First-principles data

We ran r2SCAN on a (01-12) slab of Ba7CaIr2O12 [R32, rhombohedral] (BaCa (out of Ba3Ca) termination above O and O, from the bulk band edges) (remark: The ionisation energy lies outside the usual range, so it may be wrong) and found that its electron affinity is 2.18 eV.
We ran r2SCAN+rVV10 on a (10-13) slab of PtP2O6F2 [P-3, trigonal] (F termination above half a plane of O, P (out of PtP2), half a plane of O, F, O, half a plane of O, PtP (out of PtP2), half a plane of O, F, O, O and 2 O, from the bulk band edges) and found that its electron affinity is 4.86 eV.